First-principles data

P-doped Σ5 (210)[001] symmetric tilt grain boundary in fcc Ir, solute coverage 1.21 atoms/nm² by RPBE (remark: the same calculation in r2SCAN missed its lab check) => segregation energy from its most stable site in bulk Ir (negative if bound) (most stable site) -1.97 eV